A free-standing 0.87 nm thick (111) film of TiSi2 (Fddd) (with a the shortest axis and c the longest, 14 atomic layers, both faces Si-terminated and cut 0.28 Å above the next Si layer, with 4.4 F atoms/nm² adsorbed in an ordered layer on the top face) was studied in PBEsol on rescaled r²SCAN geometries (remark: not checked against measurements; for the clean film: partly reconstructed from the ideal cut), where its adsorption energy per F atom (against ½ F2, negative if bound, without zero-point energy) equals -3.84 eV.